DFT results

r2SCAN+U run on V2O5 (Imm2) finished: density ρ = 3.37 g cm⁻³, decomposition energy ΔE_d (compound minus competing phases) = 7 meV/atom; vs measured: V2O5 (Pmmn): density = 3.357 g/cm³
r2SCAN+rVV10 run on TaErHoB6 (P6mm) finished: density ρ = 10.06 g cm⁻³, decomposition energy ΔE_d (compound minus competing phases) = 6 meV/atom, Fermi-level density of states = 0.18 per eV per atom
DFT-r2SCAN run on Sc17Mo3TcO35F (P1) finished: density ρ = 4.44 g cm⁻³, decomposition energy ΔE_d (compound minus competing phases) = 39 meV/atom, atomization energy per atom = 6.75 eV per atom
DFT-r2SCAN run on InScNa2S4 (R-3m) finished: density ρ = 3.38 g cm⁻³, decomposition energy ΔE_d (compound minus competing phases) = 1 meV/atom, atomization energy per atom = 4.11 eV per atom
DFT-r2SCAN run on Au2Pt3 (Cmcm) finished: density ρ = 20.06 g cm⁻³, decomposition energy ΔE_d (compound minus competing phases) = 40 meV/atom, atomization energy per atom = 4.74 eV per atom, Fermi-level density of states = 0.98 per eV per atom
DFT-r2SCAN run on EuCa3Cl4F4 (P4mm) finished: density ρ = 3.83 g cm⁻³, decomposition energy ΔE_d (compound minus competing phases) = 6 meV/atom, atomization energy per atom = 4.94 eV per atom
DFT-r2SCAN run on SnRu2Tm2 (Fdd2) finished: density ρ = 10.70 g cm⁻³, decomposition energy ΔE_d (compound minus competing phases) = 145 meV/atom, Fermi-level density of states = 0.74 per eV per atom
DFT-r2SCAN run on Ir2Al2La3SrO12 (R-3) finished: density ρ = 8.06 g cm⁻³, decomposition energy ΔE_d (compound minus competing phases) = 45 meV/atom, atomization energy per atom = 6.26 eV per atom, Fermi-level density of states = 0.34 per eV per atom